Calculated properties

At the r2SCAN+rVV10 level, the reaction BuPO3H2 → O2P(OH)Bu* + H* (by O-H scission, opening one of the surface's Si-O bonds; BuPO3H2 = butylphosphonic acid) on SiOCH, modeled as methylated amorphous SiO2 with 2.8 Si-CH3 and 1.4 OH per nm² (in-plane cell area 1.45 nm²) (remark: this method missed its lab check on barriers; a lower path may exist; one patch of a glass that a learned potential made; the slab may have a lower form) shows a surface reaction barrier starting from the adsorbed state of 1.63 eV and a TS energy relative to separated reactants of 0.34 eV.
At the r2SCAN+rVV10 level, the reaction BH2* → BH* + H* (decomposition of an adsorbed fragment; the group's H moves to a surface Ge atom that is three or more bonds from its site, and its B atom bonds to a surface Ge atom that is bonded to its site) at the two atoms of one dimer (Ge-BH2 and Ge-H) on otherwise clean 1 ML Ge/Si(001)-(2×1) (in-plane supercell area 2.36 nm²) (remark: this method missed its lab check on barriers; the surface rearranged as it relaxed) shows a ΔE‡ of 1.67 eV and a reverse activation barrier Ea(rev) of 1.18 eV.
According to rev-vdW-DF2//r2SCAN+rVV10, the etch step (*Si)(*SiH)2SiH + CF3(g) → (*Si)(*SiH)2Si• + CHF3(g) (CF3• taking H) on Si(110) with a monolayer of H (one on each outermost Si atom) (A_cell = 1.25 nm²) (remark: r2SCAN+rVV10 missed its lab check on barriers; semilocal DFT tends to lower or remove radicals' barriers) has an E_act (adsorbed reactants → TS) of -0.02 eV, a barrier height relative to the separated reactants of -0.19 eV, a reverse activation barrier with respect to the adsorbed final state of 1.19 eV and an effective activation energy Ea,eff (largest rise from any state to any subsequent state, desorption included) of 0.16 eV.
At the HSE06-D3(BJ)//r2SCAN+rVV10 level, the reaction O-H* + Ru(C6H6)(chd) → O-Ru(C6H6)(chd·H)* (Ru(C6H6)(chd) = (benzene)(1,3-cyclohexadiene)ruthenium) on a-Al2O3 with an OH site density of 7.2 sites/nm² (in-plane cell area 1.11 nm²) (remark: r2SCAN+rVV10 missed its lab check on barriers; a lower path may exist; includes a surface proton's move; one patch of a glass that a learned potential made; other bonds change too; the slab has a lower form) shows a surface reaction barrier starting from the adsorbed state of 1.00 eV.